| Compound | Symmetry | Method | Result |
|---|---|---|---|
| intermetallic Ba3SrZn2 | P4mm | r2SCAN+rVV10 | bulk modulus 16 GPa |
| SiHTe | C2/m | r2SCAN+rVV10 | electrons per atom (filled shells, Si 3p) 2.6; electrons per atom (filled shells, H 1s) 1.0; band centre from the valence band top (filled shells, H 1s) -5.03 eV; electrons per atom (filled shells, Te 5s) 1.8; band centre from the valence band top (filled shells, Te 5s) -10.73 eV; electrons per atom (filled shells, Te 5p) 4.3 |